substitutional N on an O site near the amorphous HfO₂/amorphous InGaZn₄O₇ interface, at a depth of 1.7 Å in amorphous HfO₂ from interface 2, 3-fold coordinated by Hf | TASK (remark: one site in one model; includes a wider rearrangement of the stack; not converged with the cell's size; the same calculation in HSE06 missed its lab check) | (+5/-1) charge transition level above the VBM of amorphous InGaZn₄O₇ 1.39 eV
interstitial In near the interface of amorphous Al2O3 on amorphous InGaZn4O7, 4.6 Å into the amorphous Al2O3 from interface 1, bonded to 5 O at charge +3, bonded to 1 Al + 3 O at charge +1 | HSE (remark: one site in one model; a metastable level; not converged with the cell's size; this method missed its lab check) | (+2/+1) charge transition level above the VBM of amorphous InGaZn₄O₇ 2.14 eV | Ec − E(+2/+1), amorphous InGaZn₄O₇ 0.33 eV | (+2/+1) charge transition level above the VBM of amorphous Al₂O₃ 2.25 eV | Ec − E(+2/+1), amorphous Al₂O₃ 3.18 eV